First-principles data

Task: estimate the DFT (r2SCAN) result for Zn2PtO3 (space group P-4m2, No. 115).
Answer: atomic volume 12.2 Å³ per atom